The v_Hf–W_Hf pair in baddeleyite-type HfO₂ (charge -3, spin 1/2, about C1 symmetry, nucleus: Hf with 7 O at 2.06 to 2.25 Å, 3.48 Å from the atom with the most spin) was studied in hybrid DFT (HSE06) (remark: hardly checked against measurements for such a metal; the isotropic part lacks core polarization), where its ¹⁷⁷Hf principal hyperfine coupling constant (smallest in magnitude) equals 8.56 MHz, its ¹⁷⁷Hf A-tensor eigenvalue of intermediate magnitude equals 9.17 MHz and its ¹⁷⁷Hf HFC principal value A_ii (greatest in magnitude) equals 9.18 MHz.